{"formula": "(110)-oriented Pt3Sc2Ca surface", "sg": "P4/mmm, no. 123", "case": "9.2 Å thick", "xc": "DFT-HSE06", "remark": "doubtful: it includes the strain energy of another functional's geometry", "γ_surf [J/m²]": 1.05}
{"formula": "(101)-oriented Tl2SeBr6 surface", "sg": "I4/m, no. 87", "case": "11.8 Å thick", "xc": "DFT-PBEsol", "γ_surf [J/m²]": 0.05}